## CaLaPt4 (space group F-43m), neutral Pt vacancy, 24-atom cell, from the pure elements
GGA-PBEsol results
defect formation energy: 2.57 eV

## monoclinic Mo$_{2}$SeTe$_{3}$ (space group Cm, no. 8)
r2SCAN+rVV10 results
cell parameter a: 28.64 angstrom
b-axis length: 3.480 angstrom
lattice parameter c: 6.026 angstrom
density: 7.388 g/cm3
average nearest-neighbor distance ⟨d$_{NN}$⟩: 2.627 angstrom
angle β between the conventional lattice vectors a and c: 101.9 deg

## PbSnSe2 (space group R3m), sheet, 4 layers
r2SCAN+rVV10 results
remark: doubtful
workfunction: 5.50 eV

## orthorhombic Nd$_{2}$Ni$_{2}$Al (space group Immm, no. 71)
BEEF-vdW results
magnetic moment: 1.40 μB per atom

## Mg3Rh2NiIn3 (space group P-62m), (10-10) surface, 13.1 Å film
HSE06 hybrid DFT results
workfunction: 4.08 eV

## orthorhombic In$_{3}$P$_{2}$As (space group Pmm2, no. 25), sulfur on the arsenic site, on 1 of 4 sublattice sites
r2SCAN meta-GGA results
remark: doubtful
substitution energy E$_{sub}$: 0.17 eV

## monoclinic Sn$_{4}$Se$_{4}$S (space group Cm, no. 8)
MS-B86bl results
remark: doubtful: it includes the strain energy of another functional's geometry
ΔE$_{mix}$ vs. I4/m Sn$_{4}$S$_{5}$ and I4/m Sn$_{4}$Se$_{5}$: 1.720 meV atom⁻¹

## trigonal CoAg$_{2}$Cu$_{3}$(10$\bar{1}$0) surface (space group P$\bar{3}$m1, no. 164), d$_{slab}$ = 6.9 Å
PET-OMat-S (machine-learned potential) results
γ$_{surf}$: 1.09 J m-2

## Sr4Ni2Pt6Si7Ge (space group I-42m)
HSE06 hybrid DFT results
remark: doubtful: the cells may differ in a second way, such as a distortion that only some of them made, so their differences needn't come from the stated change
density of states within about 0.4 eV of the Fermi energy: 0.394 states/eV per atom

## Sc3Cu3Se4S2 (space group Cm)
GGA-PBEsol results
hole effective mass m$_{h}$* harmonically averaged over directions: 0.327 m_0
G$_{H}$: 34.12 GPa
Young's modulus E in the Hill approximation: 90.27 GPa
largest normal-mode wavenumber at the simulation cell's Brillouin-zone center: 344.5 cm^-1
ΔE$_{mix}$ vs. P3m1 ScCuSe$_{2}$ and P3m1 ScCuS$_{2}$: 2.873 meV atom⁻¹
Voigt-Reuss-Hill Poisson ratio ν$_{VRH}$: 0.323

## TiGaAl (space group I41/amd), (001) surface, 6.0 Å film
r2SCAN+SOC results
workfunction: 4.33 eV

## hexagonal CdTe(10$\bar{1}$0) surface, d$_{slab}$ = 7.9 Å
GGA-PBEsol results
ionization potential: 5.28 eV
lab value: CdTe (F-43m): ionisation energy = 5.8 eV

## rhombohedral GaAl$_{3}$As$_{4}$ (space group R3m, no. 160), neutral vacancy on the arsenic sublattice (site 6 of 8), 48-atom supercell
GGA-PBEsol results
remark: doubtful: the moment doesn't fit the electron count, so bands are partly filled on this k-mesh
total spin moment per cell: 0.756 Bohr magnetons
largest atomic spin magnetic moment: 0.092 Bohr magnetons

## tetragonal SrAu$_{2}$Ge$_{2}$(110) surface (space group P4/nmm, no. 129), d$_{slab}$ = 4.4 Å
r2SCAN+SOC results
remark: doubtful
density of states within about 0.2 eV of the Fermi energy: 0.410 states/eV per atom

## monoclinic Tl$_{2}$ZrBr$_{6}$ (space group C2/m, no. 12), zinc on the thallium site, on 1 of 8 sublattice sites
HSE06 hybrid DFT results
calculated maximum bandgap in the neighbourhood of the Fermi energy: 2.575 eV
calculated energy of the lowest unoccupied state relative to the highest occupied state: 0.822 eV
total spin moment per cell: 1 Bohr magnetons
largest atomic spin magnetic moment: 0.607 Bohr magnetons

## cubic MnCoPtGa (space group F$\bar{4}$3m, no. 216)
PET-OMat-S (machine-learned potential) results
G$_{H}$: 57.44 GPa
Young's modulus E in the Hill approximation: 154.4 GPa
elastic stiffness constant C$_{11}$: 196.9 GPa
elastic stiffness constant C$_{12}$: 149.6 GPa
elastic stiffness constant C$_{44}$: 102.5 GPa
Voigt-Reuss-Hill Poisson ratio ν$_{VRH}$: 0.344